Calculated properties

- gas-phase dissociative ionization e⁻ + GaMe2(vinyl) → GaMe(vinyl) + CH3⁺ + 2 e⁻: r2SCAN-D4//ωB97X-D3(BJ) (remark: not checked against measurements) 0 K thermochemical threshold energy 13.16 eV
- the gas-phase dissociative electron attachment e⁻ + Sn(OMe)2 → Sn(OMe)⁻ + OCH3: CCSD(T)//ωB97X-D3(BJ) (remark: not checked against measurements) 0 K thermochemical threshold energy 2.66 eV
- the gas-phase dissociative ionization e⁻ + HfH2Cl2 → HfHCl2⁺ + H + 2 e⁻: B2GP-PLYP-D3(BJ)//ωB97X-D3(BJ) (remark: not checked against measurements) 0 K thermochemical threshold energy 10.79 eV
- gas-phase ion-pair formation e⁻ + TeMe(SH) → TeMe⁺ + SH⁻ + e⁻: ωB97M-V//ωB97X-D3(BJ) (remark: not checked against measurements) 0 K thermochemical threshold energy 8.27 eV
- gas-phase dissociative electron attachment e⁻ + Mo(NCMe)2 → Mo(NCMe)⁻ + MeCN, NCMe: acetonitrile: CCSD(T)//ωB97X-D3(BJ) (remark: not checked against measurements; a ground state's spin is unsure) 0 K thermochemical threshold energy -0.27 eV
- gas-phase negative ion formation via e⁻ + Ir(O)H2 → IrH2 + O⁻: r2SCAN-D4//ωB97X-D3(BJ) (remark: not checked against measurements) 0 K thermochemical threshold energy 3.46 eV
- gas-phase electron-impact dissociative ionization e + BHF → BF⁺ + H + 2e: B2GP-PLYP-D3(BJ)//ωB97X-D3(BJ) (remark: not checked against measurements) 0 K thermochemical threshold energy 13.00 eV
- gas-phase dissociative ionization e⁻ + InHMeCl → InMeCl + H⁺ + 2 e⁻: r2SCAN-D4//ωB97X-D3(BJ) (remark: not checked against measurements) 0 K thermochemical threshold energy 16.36 eV
- I⁻ + GeCl2I⁺ ion-pair channel of gas-phase GeCl2I2 under electron impact: ωB97M-V//ωB97X-D3(BJ) (remark: not checked against measurements) 0 K thermochemical threshold energy 7.56 eV
- dissociative ionization of gaseous TaO2F into TaOF + O⁺ + 2 e⁻ by electron impact: CCSD(T)//ωB97X-D3(BJ) (remark: not checked against measurements) 0 K thermochemical threshold energy 20.27 eV
- electron-impact fragmentation of IrO2I gas into the anion IrO2⁻ and the atomic cation I⁺: ωB97M-V//ωB97X-D3(BJ) (remark: not checked against measurements; includes a large, rough spin-orbit shift) 0 K thermochemical threshold energy 9.16 eV
- H⁻ + SnI3⁺ ion-pair channel of gas-phase SnHI3 under electron impact: r2SCAN-D4//ωB97X-D3(BJ) (remark: not checked against measurements) 0 K thermochemical threshold energy 9.59 eV
- gas-phase dissociative electron attachment e⁻ + Ti(NEtMe) → Ti⁻ + NEtMe: B2GP-PLYP-D3(BJ)//ωB97X-D3(BJ) (remark: not checked against measurements; a ground state's spin is unsure) 0 K thermochemical threshold energy 2.84 eV
- gas-phase ion-pair formation e⁻ + CuCp(C2Me2) → Cu(C2Me2)⁺ + Cp⁻ + e⁻, C2Me2: 2-butyne: ωB97M-V//ωB97X-D3(BJ) (remark: not checked against measurements) 0 K thermochemical threshold energy 7.35 eV
- electron-induced ion-pair dissociation of gaseous Co(SiCl3)(CO)4 into CO⁺ and Co(SiCl3)(CO)3⁻: r2SCAN-D4//ωB97X-D3(BJ) (remark: not checked against measurements; the double hybrid and the other functionals disagree) 0 K thermochemical threshold energy 12.53 eV
- gas-phase dissociative electron attachment e⁻ + RuMeF2 → RuMeF⁻ + F: B2GP-PLYP-D3(BJ)//ωB97X-D3(BJ) (remark: not checked against measurements; a structure keeps a stray imaginary mode) 0 K thermochemical threshold energy 2.84 eV
- gas-phase dissociative electron attachment e⁻ + Hf(NEtMe)4 → Hf(NEtMe)3 + NEtMe⁻: PBE0-D3(BJ)//ωB97X-D3(BJ) (remark: not checked against measurements) 0 K thermochemical threshold energy 3.44 eV
- the gas-phase dissociative ionization e⁻ + GeH3Et → GeH2Et⁺ + H + 2 e⁻: ωB97M-V//ωB97X-D3(BJ) (remark: not checked against measurements) 0 K thermochemical threshold energy 10.69 eV
- ion-pair production in the gas phase (e + Y(SiH3)Cl2 → YCl2⁺ + SiH3⁻ + e): PBE0-D3(BJ)//ωB97X-D3(BJ) (remark: not checked against measurements) 0 K thermochemical threshold energy 7.65 eV
- production of OH⁻ plus SnH2 by dissociative attachment of a free electron to vapor-phase SnH2(OH): CCSD(T)//ωB97X-D3(BJ) (remark: not checked against measurements) 0 K thermochemical threshold energy 0.95 eV
- the gas-phase dissociative ionization e⁻ + TaF5(PH3) → TaF5⁺ + PH3 + 2 e⁻: ωB97M-V//ωB97X-D3(BJ) (remark: not checked against measurements) 0 K thermochemical threshold energy 13.92 eV
- gas-phase ion-pair formation e⁻ + ZnMe(OiPr) → ZnMe⁻ + OiPr⁺ (rearranged) + e⁻: CCSD(T)//ωB97X-D3(BJ) (remark: not checked against measurements) 0 K thermochemical threshold energy 8.86 eV
- electron-attachment-induced fragmentation of vapor-phase Al(SiCl3)Cl2 into Al(SiCl3)Cl⁻ and neutral Cl: r2SCAN-D4//ωB97X-D3(BJ) (remark: not checked against measurements) 0 K thermochemical threshold energy 2.38 eV
- gas-phase dissociative ionization e⁻ + TaF4(NHMe) → TaF3(NHMe)⁺ + F + 2 e⁻: B2GP-PLYP-D3(BJ)//ωB97X-D3(BJ) (remark: not checked against measurements) 0 K thermochemical threshold energy 12.73 eV